Simulation summary

compound	space group	case	theory	remark	shortest Cl–C separation, defect charge -3 [Å]
silicon carbodiimide nitride	No. 41	Cl$_{i}$	r²SCAN	this charge state isn't settled	1.91